{"formula": "Cs8Te", "sg": "Fm-3m", "case": "no spin", "xc": "PBE", "formation energy per atom [eV per atom]": -0.32}
{"formula": "CrF6Ti", "sg": "I4/mmm", "xc": "r²SCAN+U", "formation energy per atom [eV per atom]": -3.29}